First-principles data

| formula | symmetry | case | theory | average DOS within approximately ±0.4 eV of the Fermi level [states/eV per atom] | largest local magnetic moment (spin contribution) [μ_B] | MAE per atom (> 0 for easy axis) [meV atom⁻¹] | MCA energy density (+ easy axis, − easy plane) [MJ/m³] | orbital magnetic moment of the most magnetic element [μ_B] | energy relative to the unstrained structure [meV atom⁻¹] |
|---|---|---|---|---|---|---|---|---|---|
| tetragonal HfFe2B2 | I4/mmm | +1.5% biaxial strain in the (001) plane, other dimensions held | DFT (PBEsol) | 0.643 | 1.390 | 0.082 | 1.266 | 0.036 | 8.918 |